- Ni at the bcc Mo Σ9 (114)[1-10] symmetric tilt GB, solute coverage of one atom per 0.84 nm²: RPBE (remark: the same calculation in r2SCAN missed its lab check) segregation energy from a substitutional site in bulk Mo (negative if bound) (most stable site) -1.28 eV